DFT results

Compound & Space group & Case & Functional & Remark & Result \\
\hline
hexagonal boron nitride & - & missing N atom, at the measured lattice, charge 0, spin 1/2, about Cs symmetry, nucleus: N with 3 B at 1.43 to 1.46 Å, 3.78 Å from the atom with the most spin, mean of 2 alike & PBEsol on HSE06 geometries & - & a$_{iso}$(¹⁴N) 1.85 MHz; dipolar hyperfine coupling T of ¹⁴N (A∥ = A$_{iso}$ + 2T) 0.76 MHz; ¹⁴N nuclear quadrupole coupling constant 0.50 MHz; local spin population from Voronoi analysis 0.013 electrons \\
gallium nitride & - & vacancy–vacancy complex (v$_\text{N}$–v$_\text{Ga}$), charge +2, spin 1, about Cs symmetry, nucleus: N with 3 Ga at 1.92 to 1.93 Å, with the most spin, mean of 2 alike & HSE06 & - & a$_{iso}$(¹⁴N) 18.2 MHz; dipolar hyperfine coupling T of ¹⁴N (A∥ = A$_{iso}$ + 2T) 18.8 MHz; ¹⁴N nuclear quadrupole coupling constant 4.16 MHz; EFG asymmetry parameter η 0.06; local spin population from Voronoi analysis 0.831 electrons; s contribution to the site's PAW-sphere spin magnetisation 0.023 electrons \\
β-silicon nitride & P6$_{3}$/m, #176 & N self-interstitial, charge -2, spin 1/2, about C1 symmetry, nucleus: N with 3 Si at 1.70 to 1.86 Å, 2.07 Å from the atom with the most spin & r2SCAN on HSE06 geometries & this charge is never the stable one; in a test radical the isotropic part was over 25% off the all-electron value & a$_{iso}$(¹⁴N) 21.2 MHz; dipolar hyperfine coupling T of ¹⁴N (A∥ = A$_{iso}$ + 2T) 19.4 MHz \\
aluminum nitride & - & Ge replacing N, charge +1, spin 1, about Cs symmetry, nucleus: N with 4 Al at 1.87 to 1.91 Å, 3.14 Å from the atom with the most spin, mean of 2 alike & PBEsol on HSE06 geometries & - & a$_{iso}$(¹⁴N) 5.37 MHz; dipolar hyperfine coupling T of ¹⁴N (A∥ = A$_{iso}$ + 2T) 2.12 MHz; ¹⁴N nuclear quadrupole coupling constant 0.26 MHz; local spin population from Voronoi analysis 0.082 electrons \\
sinoite (disilicon dinitride oxide) & - & H–N complex (H$_\text{i}$–N$_\text{O}$), charge +1, spin 1/2, about Cs symmetry, nucleus: N with 1 H at 1.03 Å and 2 Si at 1.78 Å, part of the defect and with the most spin & HSE06 & - & a$_{iso}$(¹⁴N) 23.3 MHz; dipolar hyperfine coupling T of ¹⁴N (A∥ = A$_{iso}$ + 2T) 32.5 MHz; ¹⁴N nuclear quadrupole coupling constant -2.19 MHz; EFG asymmetry parameter η 0.82; local spin population from Voronoi analysis 0.603 electrons; s contribution to the site's PAW-sphere spin magnetisation 0.017 electrons \\
baddeleyite-type hafnium oxide & - & N–F complex (N$_\text{i}$–F$_\text{O}$), charge +1, spin 1/2, on the O site with 3 Hf at a mean 2.08 Å, about C1 symmetry, nucleus: N with 1 O at 1.39 Å and 4 Hf at 2.20 to 2.92 Å, part of the defect and with the most spin & r2SCAN on HSE06 geometries & this charge is never the stable one; in a test radical the isotropic part was over 25% off the all-electron value & a$_{iso}$(¹⁴N) 48.5 MHz; dipolar hyperfine coupling T of ¹⁴N (A∥ = A$_{iso}$ + 2T) 39.1 MHz \\
zinc-blende SiGe & F-43m & N on Si's site, an ordered alloy, charge 0, spin 1/2, about Td symmetry, nucleus: N with 4 Ge at 2.11 to 2.13 Å, part of the defect, 2.11 Å from the atom with the most spin & r2SCAN on HSE06 geometries & in a test radical the isotropic part was over 25% off the all-electron value & a$_{iso}$(¹⁴N) 211 MHz; dipolar hyperfine coupling T of ¹⁴N (A∥ = A$_{iso}$ + 2T) 0.00 MHz \\